DFT results

Compound  Symmetry  System  Functional  Remark  Result  experiment
CrVO3  R-3  start: r²SCAN  DFT (r2SCAN)  -  Eg (r2SCAN starting point of G0W0) 0.49 eV  -
Ba2AuAs  Fm-3m  -  the RPA on formation and cohesion (on PBEsol's orbitals)  -  RPA cohesive energy 3.48 eV/atom  -
AgCdF5  P-1  -  HSE06  -  calculated direct band gap 2.78 eV  -
Hf3Hg  R3m  -  r2SCAN  -  volume per atom 22 Å^3/atom  -
Eu4O3Cl2  P-3m1  -  PBE  -  volume per atom 22 Å^3/atom  -
V2TcO6Cl2  P-3m1  -  r2SCAN+rVV10  -  energy relative to competing phases 4 meV atom⁻¹  -
LiBa3CoVO8  P3m1  -  r2SCAN  -  density 5.13 g/cc; energy relative to competing phases 23 meV atom⁻¹; cohesive energy 5.43 eV/atom  -
CsCrBrCl2  I4/mcm  -  r2SCAN+U+rVV10 fit to orders, mean field  -  mean-field Curie temperature from energy mapping 323 K  -
BaMg4GeAs2  P63/mmc  -  r2SCAN+rVV10  -  volume per atom 25 Å^3/atom  -
Rb2AgTaS4  Fddd  -  HSE06  -  formation energy -1.1 eV/atom  -
NbSn2  P6222  -  r2SCAN  -  bulk modulus K 121 GPa  -
Al3CrO6  P-1  -  r2SCAN+U  -  formation energy -3.1 eV/atom  -
MgAl2H8  P1  -  HSE06  -  calculated direct band gap 3.89 eV  -
EuHgPb  P63mc  -  r2SCAN  -  formation energy -0.6 eV/atom  -
LiAlO2  I-42d  -  r2SCAN  -  density 2.72 g/cc; energy relative to competing phases 30 meV atom⁻¹; cohesive energy 5.65 eV/atom  LiAlO2 (phase not stated): density = 2.55 g/cm³
NaCaFeH6  F-43m  -  r2SCAN  -  volume per atom 10 Å^3/atom  -
Li5MgSnSb  R3m  -  r2SCAN+rVV10  -  density 3.38 g/cc; cohesive energy 2.57 eV/atom  -
CuNi2TeO6  P1  -  r2SCAN  -  largest local moment 1.63 Bohr magnetons; saturation magnetic polarisation Js 0.11 T; magnetic energy difference ΔE = E_other − EFM (lowest-energy other order) -20.6 meV per magnetic atom  -
Li2Zn(CO3)2  P1  -  HSE06  -  calculated band-gap energy 6.3 eV  -
Pd2SnSb  P-6m2  -  r2SCAN  -  density 9.27 g/cc; energy relative to competing phases -6 meV atom⁻¹; cohesive energy 3.97 eV/atom; density of states at the Fermi level 0.35 per eV per atom  -
NaMgN  P4/nmm  -  r2SCAN+rVV10  -  volume per atom 13 Å^3/atom  -
CaGeF6  Imma  -  r2SCAN  -  volume per atom 21 Å^3/atom  -
Er2NiSb2  R3m  -  r2SCAN  the crystal is unstable  −ΔE_rxn for O2 uptake 10.02 eV per molecule  -
NiMnF4  P2/c  -  r2SCAN+U  -  density 4.41 g/cc; energy relative to competing phases 5 meV atom⁻¹  -